Calculations on distrontium germanide [Fm-3m] (-1% uniaxial strain parallel to [111]) with PBEsol yield an elastic strain energy of 0.398 meV atom⁻¹ and a longitudinal stress in uniaxial tension (+) or compression (−) of -0.356 GPa.

Calculations on GaBAs2 [R3m] (+1% biaxial strain in the (10-10) plane, other dimensions held) with r²SCAN yield an elastic strain energy of 2.707 meV atom⁻¹ and a mean biaxial stress (tension positive) of 2.367 GPa.

Calculations on ordered Si0.4375Ge0.5625 [P3m1] (+2.4% uniaxial strain parallel to [0001]) with r2SCAN+SOC yield an elastic strain energy of 7.240 meV atom⁻¹ and a longitudinal stress in uniaxial tension (+) or compression (−) of 4.424 GPa.

With PBEsol, we obtain for Ga3InPSb2As [Pmm2] (-3% uniaxial strain parallel to [001]) an elastic strain energy of 4.402 meV atom⁻¹ and a longitudinal stress in uniaxial tension (+) or compression (−) of -1.611 GPa.